When BBB* → B2* + B* on Ru(0001) is calculated with harmonic transition-state theory on r²SCAN+rVV10//rev-vdW-DF2 (remark: the same calculation in rev-vdW-DF2 missed its lab check on barriers), the log10 of the forward rate constant in s⁻¹ (200 °C) is 4.0, the log10 of the forward rate constant in s⁻¹ (300 °C) is 5.6, the log10 of the forward rate constant in s⁻¹ (400 °C) is 6.7 and the log10 of the backward rate constant in s⁻¹ (300 °C, per site at unit coverages) is 8.6.
We ran harmonic transition-state theory on rev-vdW-DF2 on the BF* + H* -> HF* + B* step on the Mo(321) slab (remark: this method missed its lab check on barriers; only an estimate, as no saddle converged) and found that its log10 of the forward rate constant in s⁻¹ (200 °C, per site at unit coverages) is -4.8, its log10 of the forward rate constant in s⁻¹ (300 °C, per site at unit coverages) is -1.5, its log10 of the forward rate constant in s⁻¹ (400 °C, per site at unit coverages) is 0.7 and its log10 of the backward rate constant in s⁻¹ (300 °C, per site at unit coverages) is 13.1.